Simulation summary

crystal	symmetry	system	theory	adsorption energy of O by RPBE [eV]
tetragonal Y<sub>2</sub>AsSe	P4/mmm	(001) face	RPBE	-0.58